We ran r2SCAN+rVV10//rev-vdW-DF2 on the conversion of adsorbed CH3C(CH)C(CH3)CHO and adsorbed oxygen into adsorbed CH3C(C)C(CH3)CHO and adsorbed OH on Ru(10-15) (remark: the same calculation in rev-vdW-DF2 missed its lab check) and found that its activation barrier from the separately adsorbed reactants is 1.27 eV. When the conversion of adsorbed NH3 and adsorbed fluorine into adsorbed NH2 and adsorbed HF on Ir(211) is calculated with optB88-vdW//rev-vdW-DF2 (remark: the same calculation in rev-vdW-DF2 missed its lab check; a lower minimum lies just before the saddle), the activation barrier from the separately adsorbed reactants is 0.83 eV. We ran rev-vdW-DF2 on the reaction RhCl(CO)2* + Al* → Rh(CO)2* + AlCl* on Rh(111) (remark: this method missed its lab check; the saddle is only one stage's, and another may be higher; DFT didn't follow the whole path) and found that its activation barrier from the separately adsorbed reactants is 0.23 eV. When NbI5* + SiCl3* → NbI4* + SiCl3I* on NbSi2(10-12) (Si termination) is calculated with r2SCAN+rVV10//rev-vdW-DF2 (remark: the same calculation in rev-vdW-DF2 missed its lab check; further bonds break past the saddle), the activation barrier from the separately adsorbed reactants is 0.42 eV. When the reaction MoOCl3* + AlH3* → AlH3Cl* + MoOCl2* on Mo(110) is calculated with rev-vdW-DF2 (remark: this method missed its lab check; only an estimate, as no saddle converged; further bonds break past the saddle), the activation barrier from the separately adsorbed reactants is 0.85 eV. We ran optB88-vdW//rev-vdW-DF2 on the reaction Al(C2H5)3Cl* + ScCp2* → Sc(C2H5)Cp2* + Al(C2H5)2Cl* on Al/Sc-terminated Al3Sc(111) (remark: the same calculation in rev-vdW-DF2 missed its lab check; close to its periodic image, so may depend on the cell's size; only an estimate, as no saddle converged) and found that its activation barrier from the separately adsorbed reactants is 0.66 eV. When the reaction CH3C(CH)O* + O* → CH3C(C)O* + OH* on Ni(111) is calculated with RPBE//rev-vdW-DF2, the activation barrier from the separately adsorbed reactants is 1.38 eV. When the step NH3* + I* → NH2* + HI* on CoSi2(111) with Si termination is calculated with rev-vdW-DF2 (remark: this method missed its lab check), the activation barrier from the separately adsorbed reactants is 1.51 eV. When the reaction step CoCl2* + Al(N(CH3)2)3* → CoCl* + Al(N(CH3)2)3Cl* on CoAl(110) with both Al and Co in the terminating layer is calculated with r2SCAN+rVV10//rev-vdW-DF2 (remark: the same calculation in rev-vdW-DF2 missed its lab check; the energy of spin polarization is rev-vdW-DF2's; may be too high, as its change with spin is borrowed; the barrier may be far too high, as the path may not begin at the reactant's lowest pose; the slab's lower magnetic state isn't used), the activation barrier from the separately adsorbed reactants is 1.28 eV. We ran r2SCAN+rVV10//rev-vdW-DF2 on the formation of RhCl2* and HCl* from RhCl3* and H* on the Si-terminated (011) facet of MnP-type RhSi (b < a < c setting) (remark: the same calculation in rev-vdW-DF2 missed its lab check; the saddle is only one stage's, and another may be higher; DFT didn't follow the whole path) and found that its activation barrier from the separately adsorbed reactants is 0.89 eV.